We ran DD-r2SCAN on nitrogen substituting for oxygen in theta-Al2O3 (on the O site with 3 Al neighbours at a mean 1.83 Å, net spin 1 μB at charge +2 and 0 μB at charge +1, in a metastable form at charge +1) and found that its ΔQ (+2/+1) is 2.78 amu^½ Å and its largest atomic displacement between the +2 and +1 charge states is 0.40 angstrom.
When polar orthorhombic (Pca21) ZrO2 with Sc on 3.12% of the cation sites and H on 1.56% of the anion sites (stress-free, one quasi-random Zr31ScO63H cell) is calculated with DFT-HSE06 (remark: not checked against measurements), the polycrystalline bulk modulus in the Hill approximation is 207 GPa and the shear modulus (Voigt–Reuss–Hill average) is 107 GPa.
We ran r2SCAN ΔSCF on r2SCAN+rVV10 geometries on an O atom (in C4H9O2Sb; bonded to C and Sb; accepting an H bond from O; one of 2 alike) of the adsorbed product of the step O-Sb(OEt)2* + H → O-Sb(OEt)(OCHMe)* + H2 (earlier: Sb(OEt)3 binds at O-H and loses OEt as EtOH) on α-cristobalite SiO2(101) with 4.9 single silanols per nm² (coverage 0.61 per nm²) (remark: not checked against measurements; the product may have lower forms; less sure, as electrons probably drifted into a level that the hole pulls down) and found that its core-level O 1s binding-energy shift (relative to O bonded to C and Sb in gaseous Sb(OEt)3) is 0.20 eV and its final-state (screening) part of the O 1s shift (relative to O bonded to C and Sb in gaseous Sb(OEt)3) is -0.71 eV.
When the recoil ejection of Ti from the surface of bare TiN(111), ending in Ti (kick along the outward normal to the Ti atom, which has 3 Ti-N bonds to the surface and is outermost, 0.93 nm² cell at 0 K) is calculated with DFT-r2SCAN, the mean d_Ti-N to the surface prior to the kick is 2.07 angstrom, the initial Bader charge of the Ti recoil atom is 1.00 e and the mean Bader charge ⟨q_N⟩ of its bonding partners before the recoil is -1.87 e.